crystal	case	method	remark	average Born effective charge of Hf along the a axis [e]	mean Born charge of hafnium in the b direction [e]	average Born effective charge of Hf along the c axis [e]	average Born effective charge of Ti along the a axis [e]	mean Born charge of titanium in the b direction [e]	average Born effective charge of Ti along the c axis [e]
(Ca, Hf) co-substituted perovskite SrTiO3 (6 Ca on Sr sites and 6 Hf on Ti sites per 8 formula units)	P1, one SQS, σij = 0, pseudocubic frame with a ≤ b ≤ c	PBEsol on r2SCAN+rVV10 geometries	not checked against measurements	5.81	5.87	5.64	5.86	5.85	5.59